Compound & Space group & Theory & Remark & Calculated E$_g$ (direct) [eV] \\
\hline
SnPbS$_2$ & Amm2 & GW (G₀W₀@r2SCAN) & doubtful: the k-points may have missed a band edge, or a crossing of bands & 1.545 \\
PbCd3SSe3 & P3m1 & M05 & - & 3.048 \\